{"formula": "MgCd2Se2Te", "sg": "P3m1", "case": "(11-20)-oriented surface, 6.6 Å film", "xc": "HSEsol", "calculated minimum vertical band gap [eV]": 2.535}
{"formula": "ScCo2BSi", "sg": "I4mm", "case": "(100)-oriented surface, 5.4 Å film", "xc": "GAM", "E_vac − EF [eV]": 4.14}
{"formula": "Cs2SeF2Cl4", "sg": "I4/mmm", "case": "Br substituting for Cl, 1 in 16", "xc": "PBEsol", "calculated widest band gap in the vicinity of the Fermi level [eV]": 2.452, "calculated gap between the highest occupied and lowest unoccupied levels [eV]": 2.452}
{"formula": "MgMn2O8", "sg": "P-3m1", "xc": "HSEsol", "conduction-band effective mass [mₑ]": 2.73}
{"formula": "TiCo2Al", "case": "(100) surface slab, about 9 Å thick (on the ordered crystal's own axes), with Ni for the outermost Al", "xc": "vdW-DF-C09", "remark": "doubtful: the cells may be in different spin or electronic states, so their differences needn't come from the stated change", "E_vac − EF [eV]": 3.67}
{"formula": "AcAlS3", "sg": "C2/m", "xc": "r2SCAN", "a-axis length [angstrom]": 12.12, "lattice constant b [angstrom]": 8.988, "lattice parameter c [angstrom]": 4.521}
{"formula": "perovskite LaTiO3", "sg": "Pnma", "case": "Cl incorporated on the O sublattice (Cl_O) (4-fold site), 1 in 24", "xc": "HSE06", "remark": "doubtful: it includes the strain energy of another functional's geometry", "substitutional energy [eV]": 5.35}
{"formula": "CsTl2NbTe4", "sg": "I-42m", "case": "(100)-oriented surface, 8.2 Å film", "xc": "optB88-vdW", "remark": "doubtful: it includes the strain energy of another functional's geometry", "E_surf [J/m2]": 0.27}
{"formula": "YAgIn5", "sg": "P4/mmm", "case": "Al incorporated on the In sublattice (Al_In) (12-fold site), 3.33% Al", "xc": "r2SCAN", "DOS near EF (about ±0.4 eV) [states/eV per atom]": 0.383}
{"formula": "Au4Cu2Zn3", "sg": "C2/m", "case": "(001)-oriented surface, 5.9 Å film", "xc": "PBEsol", "calculated band gap Eg [eV]": 0.00}
{"formula": "tetragonal WO3", "sg": "P4/ncc", "case": "Hf substituting for W, 1 in 8", "xc": "r2SCAN", "remark": "doubtful: the cell isn't fully relaxed", "net spin magnetization integrated over the cell [μB]": 1.779, "largest local spin magnetic moment μ_spin [μB]": 0.166}
{"formula": "KAs4O6Br", "sg": "P6/mmm", "case": "Sn incorporated on the As sublattice (Sn_As), 1 in 12", "xc": "optB86b-vdW", "net spin magnetization integrated over the cell [μB]": 1, "largest local spin magnetic moment μ_spin [μB]": 0.360}
{"formula": "AuBi2Sb", "sg": "R-3m", "case": "(10-10) surface, 3.7 Å film", "xc": "HSE06", "calculated band gap Eg [eV]": 0.00}
{"formula": "double perovskite Ba2MgUO6", "case": "K incorporated on the Ba sublattice (K_Ba), 1 in 8", "xc": "r2SCAN", "substitutional energy [eV]": 4.50}
{"formula": "Sr2Sn", "case": "(001) film, about 10 Å thick, with Ba for the outermost Sr", "xc": "HISS", "calculated band gap Eg [eV]": 0.45}
{"formula": "V3Ru2", "sg": "P4/mmm", "case": "(110)-oriented surface, 6.3 Å film", "xc": "r2SCAN", "remark": "doubtful", "DOS near EF (about ±0.2 eV) [states/eV per atom]": 1.024}
{"formula": "CdHg2Zn2Se5", "sg": "Imm2", "case": "(010) surface, 8.3 Å film", "xc": "r2SCAN", "calculated band gap Eg [eV]": 1.19}
{"formula": "Ga2Al2B2AsP5", "sg": "C2", "xc": "PBEsol", "remark": "doubtful: it relaxed to a cell whose proportions differ from the given one's by over 8%", "atomic volume [Å3/atom]": 17.5}
{"formula": "Nb5Te", "sg": "Cmmm", "case": "(010) surface, 20.6 Å film", "xc": "optB86b-vdW", "E_vac − EF [eV]": 5.00}
{"formula": "Bi3SbS2Te4", "sg": "Pm", "case": "atomically thin sheet, 2 layers", "xc": "HSE06+D3", "calculated minimum vertical band gap [eV]": 0.725}
{"formula": "TiSe2", "case": "P incorporated on the Se sublattice (P_Se) in a sheet, 1 in 24", "xc": "r2SCAN", "a-axis length [angstrom]": 3.548, "vertical distance between the top and bottom atoms [angstrom]": 3.074, "average nearest-neighbor distance at the 3-coordinate dopant site [angstrom]": 2.402, "per-atom area change ΔA/A0 [%]": -0.396}
{"formula": "TlIn2WO3F3", "sg": "R3", "xc": "r2SCAN", "remark": "doubtful: the cell and its end members may not have kept one structure", "mixing energy relative to Tl3WO3F3 and In3WO3F3 in the R3 structure [meV/atom]": 1.269}
{"formula": "U3Fe2PtGa3", "sg": "P-6", "xc": "SOGGA", "atomic volume [Å3/atom]": 16.3}
{"formula": "NiIn2Te4", "sg": "I-4", "case": "Pt substituting for Ni, 1 in 5", "xc": "mBEEF", "remark": "doubtful: it includes the strain energy of another functional's geometry", "substitutional energy [eV]": -0.17}